| Formula | Space group | Case | Theory | Lowest zone-center optical phonon frequency (negative if imaginary) [cm^-1] |
|---|---|---|---|---|
| CaLa₂Ga₃ intermetallic | P4/mmm | uniaxially strained by +1.2% along [001] | HSE06 | 59.54 |
| hafnium monosulfide (HfS) | I4₁md | - | HSE06 | 128.1 |